{"formula": "AlCo2Ta", "sg": "Fm-3m, #225", "case": "Ga substituting for Co, 1 in every 16 substituted", "xc": "DFT (r2SCAN)", "lattice constant a [Å]": 5.948, "mean distance from the doped site to its 8 nearest neighbours [Å]": 2.636, "change in volume per atom [%]": 1.380}
{"formula": "Cl2IV", "sg": "Cmcm, #63", "xc": "r²SCAN+rVV10", "lattice constant a [Å]": 10.77, "lattice constant b [Å]": 6.919, "lattice constant c [Å]": 6.063, "density [g/cm³]": 3.659, "mean distance to the nearest neighbour [Å]": 2.464, "mean distance from V to its 4 nearest neighbours [Å]": 2.369}